We ran LDA on the (010) Ge4Se2SnTe3 surface (Cm) (slab thickness = 8.2 Å) and found that its electron affinity is 4.26 eV.
We ran r2SCAN+D3(BJ) on the (100) surface of alpha-CdSO4 (Pmn21) (13.2 Å film) and found that its electron affinity is 4.62 eV.
We ran r2SCAN+D4 on a 2D form of S3Sb2 (Pnma) (layer count 2) and found that its electron affinity is 4.07 eV.
We ran r2SCAN+rVV10 on the (100) tetragonal O2Zr surface (slab thickness = 10.9 Å) (remark: doubtful: the cells may differ in a second way, such as a distortion that only some of them made, so their differences needn't come from the stated change) and found that its electron affinity is 2.19 eV. When O2Zr (phase not stated) is measured, the electron affinity is 2.5 eV.
We ran HSE06@PBE on the (110) O2Si surface (I-4) (slab thickness = 6.3 Å) and found that its electron affinity is 4.27 eV. Experimentally, O2Si (amorphous) has an electron affinity of 0.9 eV (298 K).
When the (001) surface of rock-salt CaO (Fm-3m) (4.8 Å film) is calculated with GGA-PBE, the electron affinity is 1.34 eV. Measurements on CaO (Fm-3m) find an electron affinity of 0.8 eV (approximate).
When the (100) surface of HfO2 (P42/nmc) (9.0 Å film) is calculated with HSEsol, the electron affinity is 1.65 eV. Experiment gives HfO2 (phase not stated) an electron affinity of 2.5 eV.
We ran revPBE+D3(BJ) on the (11-20) CuPt-ordered AlAs2Ga surface (R3m) (slab thickness = 10.1 Å) and found that its electron affinity is 4.27 eV.
When the (100) HfO4Zr surface (Pmmn) (slab thickness = 7.1 Å) is calculated with GGA-PBE, the electron affinity is 2.41 eV.
When the (11-20) Al3AsGa2P4 surface (R3m) (slab thickness = 3.9 Å) is calculated with vdW-DF-C09, the electron affinity is 3.64 eV.
When a sheet of Mo4SSe7 (Cm) (1 layer) is calculated with r2SCAN+rVV10 (remark: doubtful), the electron affinity is 3.97 eV.
We ran GGA-PBEsol on a sheet of Cr2AsPS8 and found that its electron affinity is 5.61 eV.
When the (100) AlGa2P2Sb surface (I-4m2) (slab thickness = 4.1 Å) is calculated with GGA-PBEsol, the electron affinity is 3.84 eV.
We ran rev-vdW-DF2 on a 2D form of S3W (P4/ncc) (1 monolayer) and found that its electron affinity is 4.86 eV.
When the (110) Si3Sn surface (C2/m) (slab thickness 3.9 Å, H-passivated) is calculated with GGA-PBEsol, the electron affinity is 2.84 eV.
We ran PBE+D4 on the (100) Br4Cd3F2 surface (I4/mmm) (slab thickness = 16.2 Å) and found that its electron affinity is 5.44 eV.
When the (001) LuNbO4 surface (P2/c) (slab thickness = 10.5 Å) is calculated with AM05, the electron affinity is 4.01 eV.
We ran LDA on a sheet of ZrS3 and found that its electron affinity is 5.14 eV.
When the (10-10) wurtzite CSi surface (slab thickness 10.7 Å, H-passivated) is calculated with GGA-PBE, the electron affinity is 2.19 eV.
When a 2D form of 1T-HfSe2 (layer count 2) is calculated with r²SCAN, the electron affinity is 5.03 eV.
We ran r²SCAN on a (110)-oriented surface of hieratite (F6K2Si) (slab thickness = 11.7 Å) and found that its electron affinity is 1.01 eV.
We ran GGA-PBE on the (010) S3Sb4Te3 surface (C2/m) (slab thickness = 6.1 Å) and found that its electron affinity is 4.57 eV.
We ran PBE+D3(BJ) on a sheet of Ga2TeSe (R3m) (2 layers) (remark: doubtful) and found that its electron affinity is 4.49 eV.
When a 2D form of BiSbSe2Te (C2/m) (1 monolayer) is calculated with PBE+D3(BJ), the electron affinity is 4.66 eV.